Formula; System; Method; Remark; Minimum energy thermochemically required for the reaction at 0 K [eV]
gas-phase ion-pair formation e⁻ + IrCp(NCMe) → IrCp⁻ + MeCN⁺ + e⁻; NCMe: acetonitrile; PBE0-D3(BJ)//ωB97X-D3(BJ); not checked against measurements; 13.83
the gas-phase dissociative electron attachment e⁻ + ScCl2(NEt2) → ScCl(NEt2)⁻ (rearranged) + Cl; -; B2GP-PLYP-D3(BJ)//ωB97X-D3(BJ); not checked against measurements; 4.55
gas-phase dissociative ionization e⁻ + Sn(iPr)(NMe2)2 → Sn(iPr)(NMe2) + NMe2⁺ (rearranged) + 2 e⁻; -; ωB97M-V//ωB97X-D3(BJ); not checked against measurements; 6.86
gas-phase dissociative ionization e⁻ + BMe2(SiMe3) → BMe2⁺ + SiMe3 + 2 e⁻; -; ωB97M-V//ωB97X-D3(BJ); not checked against measurements; 9.58
the gas-phase dissociative ionization e⁻ + TiCl3(dmp) → TiCl2(dmp) + Cl⁺ + 2 e⁻; dmp: 3-dimethylaminopropyl; r2SCAN-D4//ωB97X-D3(BJ); not checked against measurements; 16.95
gas-phase ion-pair formation e⁻ + AlMe2(hmds) → AlMe2⁺ + hmds⁻ + e⁻; hmds: bis(trimethylsilyl)amido; B2GP-PLYP-D3(BJ)//ωB97X-D3(BJ); not checked against measurements; 8.43
the gas-phase dissociative ionization e⁻ + MgH(NiPr2) → Mg(NiPr2) + H⁺ + 2 e⁻; -; PBE0-D3(BJ)//ωB97X-D3(BJ); not checked against measurements; 16.48
the gas-phase ion-pair formation e⁻ + ZnEt2(AsH3) → ZnEt(AsH3)⁺ + C2H5⁻ + e⁻; -; CCSD(T)//ωB97X-D3(BJ); not checked against measurements; 8.55